Computed values

Formula; Space group; Theory; Result
orthorhombic MgFe2Se4; P222; r2SCAN+rVV10; formation energy -0.60 eV/atom
hexagonal ThFe3Ni2; P6/mmm; r2SCAN; "magnetization μ_0M (r2SCAN) 1.05 T; anisotropy field μ0H_A (self-consistent r2SCAN) -5.9 T; theoretical limit of the maximum energy product (self-consistent r2SCAN) 0 kJ/m³; self-consistent magnetic hardness factor κ at the r2SCAN level 0.00"